SevenNet-l3i5+D3(BJ) (machine-learned potential) predicts that SnSi3O8 (space group Cmmm, #65) has a ΔE vs. Immm order of -13.29 meV atom⁻¹.

GGA-PBE gives HfZr3O8 (space group Cmmm, #65) a ΔE vs. Immm order of -0.011 meV atom⁻¹.

PET-OMat-S (machine-learned potential) predicts that Y2InN3 (space group C2/c) has a ΔE vs. Immm order of 2.043 meV atom⁻¹.

GGA-PBE predicts that Ge3SiO8 (space group Pmmm) has a ΔE vs. Immm order of 9.576 meV atom⁻¹.

PW91 predicts that Sn3GeO8 (space group Pmmm, #47) (remark: doubtful: it includes the strain energy of another functional's geometry) has a ΔE vs. Immm order of 16.94 meV atom⁻¹.